Computed values

formula, case, theory, remark, peak cross-section of the O K-edge absorption (1st of 3 peaks) [Mb], peak cross-section of the O K-edge absorption (2nd of 3 peaks) [Mb], peak cross-section of the O K-edge absorption (3rd of 3 peaks) [Mb]
low-density a-InGaZnO4 model with ρ = 4.75 g·cm⁻³, "O atom (neighbours Ga at 1.85 Å (which has 5 O), Ga at 1.85 Å (4 O), Zn at 2.08 Å (4 O)), defect-free, quenched sample 6, 1 eV broadening, energy scale calibrated to ZnO's measured peak", r2SCAN with half a core hole, not checked against measurements; a learned potential made the glass, 1.38, 0.94, 0.59